Simulation summary

* InGaZnO<sub>4</sub> (amorphous, quench rate = 3 K/ps), Ga atom (neighbours O at 1.87, 1.88 and 1.97 Å; nearest metal Zn at 3.06 Å; 1.84 Å from the defect) with the most spin in its sphere at an O vacancy (charge +1; the missing O was bonded to 1 In, 1 Ga and 2 Zn; nearest metals Ga at 1.8 Å, Zn at 1.9 Å, In at 2.5 Å, Zn at 2.8 Å and Ga at 3.6 Å): r2SCAN meta-GGA (remark: a learned potential made the glass; it may ionize in a larger cell; this form is never the stable one in HSE06) local s spin magnetization inside the PAW sphere 0.123 electrons, p spin population ρ<sub>p</sub> inside the atom's PAW sphere 0.084 electrons, local d spin magnetization in the PAW sphere 0.007 electrons